{"formula": "Sn on Ga's site with added H near the interface of amorphous SiO2 on amorphous InGaZnO4 (model 2)", "case": "6.3 Å into the amorphous InGaZnO4 from interface 1", "xc": "HSE06", "remark": "one site in one model; not checked against measurements", "ΔE_pass relative to H2 molecules, E_F at mid-gap of a-InGaZnO4 (negative = exothermic) [eV]": -2.18}
{"formula": "Si vacancy with added 2 H near the interface of SiO2 on 4H-SiC(11-20)", "case": "2.3 Å into the 4H-SiC from interface 1", "xc": "r2SCAN", "remark": "one site in one model; the defect moves or rebonds away from this site; not checked against measurements", "energy of the passivation reaction with atoms taken from or returned to H2 molecules, for a Fermi level in the middle of the 4H-SiC band gap (negative when exothermic) [eV]": -2.69}
{"formula": "O vacancy with added H near the interface of Al2O3 on GaN(0001)", "case": "0.8 Å into the amorphous Al2O3 from interface 1, the Ga face, (0001), of GaN against Al2O3", "xc": "r2SCAN", "remark": "one site in one model; a lower structure may be missing; not checked against measurements", "defect passivation energy with a reservoir of H2 molecules and a mid-gap Fermi level in GaN (negative for an exothermic reaction) [eV]": -0.85}
{"formula": "O vacancy with one extra H atom near the interface between (001)-oriented bixbyite In2O3 and an amorphous Al2O3 overlayer", "case": "1.9 Å into the amorphous Al2O3 from interface 1", "xc": "HISS", "remark": "one site in one model; includes a wider rearrangement of the stack; a lower structure may be missing; the passivant doesn't stay bonded at the defect; its depth differs with its charge; not checked against measurements", "energy change on passivation, with atoms drawn from or returned to molecular H2 and the Fermi energy at the bandgap center of bixbyite-phase In2O3 (negative if energy is released) [eV]": -2.69}
{"formula": "N dangling bond (back-bonded to two Si atoms) with added H near the Si3N4/Si(001) interface", "case": "0.1 Å into the Si from interface 2", "xc": "HISS", "remark": "one site in one model; a lower structure may be missing; the same calculation in HSE06 missed its lab check", "passivation reaction energy referenced to molecular H2 (E_F at Si mid-gap, negative = exothermic) [eV]": -1.68}
{"formula": "an O dangling bond (backed by two Hf) with added H near the interface of amorphous HfO2 on monolayer WSe2", "case": "1.1 Å into the amorphous HfO2 from interface 1", "xc": "r2SCAN+rVV10", "remark": "one site in one model; a lower structure may be missing; not checked against measurements", "passivation reaction energy (negative if exothermic) exchanging atoms with H2 molecules (Fermi level at mid-gap of monolayer WSe2) [eV]": -0.61}
{"formula": "SiO2 on Si0.75Ge0.25(110) strained to Si", "case": "Si dangling bond (backed by three Si, a centre of the Pb family) with added H near the interface, 1.0 Å into the Si0.75Ge0.25 from interface 1", "xc": "HISS", "remark": "one site in one model; a lower structure may be missing; the same calculation in HSE06 missed its lab check", "defect passivation energy with a reservoir of H2 molecules and a mid-gap Fermi level in Si0.75Ge0.25 (negative for an exothermic reaction) [eV]": -1.23}
{"formula": "missing O atom with H added, near the boundary of amorphous Al2O3 on amorphous InGa3Zn2O8", "case": "0.3 Å into the amorphous InGa3Zn2O8 from interface 1", "xc": "HISS", "remark": "one site in one model; includes a wider rearrangement of the stack; a lower structure may be missing; the passivant doesn't stay bonded at the defect; its depth differs with its charge; not checked against measurements", "ΔE_pass relative to H2 molecules, E_F at mid-gap of a-InGa3Zn2O8 (negative = exothermic) [eV]": -1.78}
{"formula": "O dangling bond (backed by three Hf) with added H near the interface of amorphous HfO2 on monolayer MoS2", "case": "2.0 Å into the amorphous HfO2 from interface 1", "xc": "HISS", "remark": "one site in one model; a lower structure may be missing; not checked against measurements", "passivation reaction energy (negative if exothermic) exchanging atoms with H2 molecules (Fermi level at mid-gap of monolayer MoS2) [eV]": -1.80}
{"formula": "complex of one oxygen vacancy and 2 hydrogen atoms near the a-Al2O3/a-InGaZnO4 interface", "case": "1.5 Å into the amorphous InGaZnO4 from interface 1", "xc": "r2SCAN", "remark": "one site in one model; a nearby site is lower; a lower state of another sort isn't counted; a lower structure may be missing; the passivant doesn't stay bonded at the defect; includes a wider rearrangement of the stack; not checked against measurements", "ΔE_pass relative to H2 molecules, E_F at mid-gap of a-InGaZnO4 (negative = exothermic) [eV]": -2.75}
{"formula": "N dangling bond (backed by three Ga) with added H near the interface of SiO2 on the polar faces of GaN", "case": "1.1 Å into the GaN from interface 2, the N face, (000-1), of GaN against SiO2", "xc": "HSE06", "remark": "one site in one model; a lower structure may be missing; not checked against measurements", "defect passivation energy with a reservoir of H2 molecules and a mid-gap Fermi level in GaN (negative for an exothermic reaction) [eV]": -2.73}
{"formula": "O vacancy with added 2 H near the interface of Al2O3 on Si(001)", "case": "0.2 Å into the amorphous Al2O3 from interface 1, the upper (001) face of Si against Al2O3", "xc": "r2SCAN", "remark": "one site in one model; not checked against measurements", "passivation reaction energy referenced to molecular H2 (E_F at Si mid-gap, negative = exothermic) [eV]": -0.38}
{"formula": "substitutional germanium (Ge_Zn) with additional hydrogen near the a-HfO2/a-InGaZn4O7 heterointerface", "case": "2.3 Å into the amorphous InGaZn4O7 from interface 1", "xc": "HISS", "remark": "one site in one model; not checked against measurements", "ΔE_pass relative to H2 molecules, E_F at mid-gap of a-InGaZn4O7 (negative = exothermic) [eV]": -2.07}
{"formula": "Al on In's site with added H near the interface of amorphous HfO2 on amorphous In3GaZn2O8", "case": "6.9 Å into the amorphous In3GaZn2O8 from interface 1", "xc": "HISS", "remark": "one site in one model; includes a wider rearrangement of the stack; not checked against measurements", "ΔE_pass relative to H2 molecules, E_F at mid-gap of a-In3GaZn2O8 (negative = exothermic) [eV]": -2.32}
{"formula": "missing O atom with H added, near the boundary of amorphous HfO2 on amorphous InGaZnO4", "case": "0.0 Å into the amorphous HfO2 from interface 1", "xc": "r2SCAN", "remark": "one site in one model; includes a wider rearrangement of the stack; a lower structure may be missing; the passivant doesn't stay bonded at the defect; its depth differs with its charge; not checked against measurements", "ΔE_pass relative to H2 molecules, E_F at mid-gap of a-InGaZnO4 (negative = exothermic) [eV]": -1.67}
{"formula": "an N dangling bond (backed by two Ga and one Al) with added H near the interface of SiO2 on the polar faces of Al0.25Ga0.75N", "case": "1.1 Å into the Al0.25Ga0.75N from interface 2, the N face, (000-1), of Al0.25Ga0.75N against SiO2", "xc": "HISS", "remark": "one site in one model; a lower structure may be missing; not checked against measurements", "defect passivation energy with a reservoir of H2 molecules and a mid-gap Fermi level in Al0.25Ga0.75N (negative for an exothermic reaction) [eV]": -2.63}
{"formula": "substitutional aluminum (Al_Zn) with additional hydrogen near the a-Al2O3/a-InGaZn4O7 heterointerface", "case": "2.3 Å into the amorphous InGaZn4O7 from interface 1", "xc": "r2SCAN", "remark": "one site in one model; not checked against measurements", "ΔE_pass relative to H2 molecules, E_F at mid-gap of a-InGaZn4O7 (negative = exothermic) [eV]": -1.17}
{"formula": "In on Si's site with added H near the interface of SiO2 on Si(001)", "case": "3.6 Å into the Si from interface 1", "xc": "r2SCAN", "remark": "one site in one model; not checked against measurements", "passivation reaction energy referenced to molecular H2 (E_F at Si mid-gap, negative = exothermic) [eV]": 0.23}
{"formula": "complex of one oxygen vacancy and 2 hydrogen atoms near the a-HfO2/a-In2O3 interface", "case": "2.0 Å into the amorphous HfO2 from interface 1", "xc": "HSE06", "remark": "one site in one model; a lower structure may be missing; the passivant doesn't stay bonded at the defect; not checked against measurements", "ΔE_pass relative to H2 molecules, E_F at mid-gap of a-In2O3 (negative = exothermic) [eV]": -4.62}
{"formula": "Si dangling bond (backed by two N and one O) with added H near the interface of Si4O5N2 on Si(001)", "case": "1.9 Å into the amorphous Si4O5N2 from interface 1", "xc": "HSE06", "remark": "one site in one model; a lower structure may be missing; not checked against measurements", "passivation reaction energy referenced to molecular H2 (E_F at Si mid-gap, negative = exothermic) [eV]": -1.26}
{"formula": "substitutional titanium (Ti_Ga) with additional hydrogen near the a-HfO2/a-InGa3Zn2O8 heterointerface", "case": "3.0 Å into the amorphous InGa3Zn2O8 from interface 1", "xc": "HISS", "remark": "one site in one model; includes a wider rearrangement of the stack; not checked against measurements", "ΔE_pass relative to H2 molecules, E_F at mid-gap of a-InGa3Zn2O8 (negative = exothermic) [eV]": -2.25}
{"formula": "In on Si's site with added H near the interface of HfO2/SiO2 on Si0.75Ge0.25(001) strained to Si", "case": "3.0 Å into the Si0.75Ge0.25 from interface 1, the upper (001) face of Si0.75Ge0.25 against SiO2", "xc": "HSE06", "remark": "one site in one model; not checked against measurements", "defect passivation energy with a reservoir of H2 molecules and a mid-gap Fermi level in Si0.75Ge0.25 (negative for an exothermic reaction) [eV]": 0.41}
{"formula": "N dangling bond (backed by three Ga) with added H near the interface of Al2O3 on Al0.25Ga0.75N(0001)", "case": "1.2 Å into the Al0.25Ga0.75N from interface 2, the N face, (000-1), of Al0.25Ga0.75N against Al2O3", "xc": "HSE06", "remark": "one site in one model; a lower structure may be missing; not checked against measurements", "defect passivation energy with a reservoir of H2 molecules and a mid-gap Fermi level in Al0.25Ga0.75N (negative for an exothermic reaction) [eV]": -2.22}
{"formula": "Ga dangling bond (backed by three As) with added H near the interface of HfO2 on GaAs(110)", "case": "0.9 Å into the GaAs from interface 2, the lower (110) face of GaAs against HfO2", "xc": "HSE06", "remark": "one site in one model; a lower structure may be missing; not checked against measurements", "defect passivation energy with a reservoir of H2 molecules and a mid-gap Fermi level in GaAs (negative for an exothermic reaction) [eV]": -0.28}